Simulation summary

r2SCAN+rVV10 run on tetragonal ordered In0.5Al0.5Sb (space group I-42d) (remark: without LO-TO splitting) finished: highest phonon wavenumber at q = 0 (without LO–TO splitting) = 318 cm^-1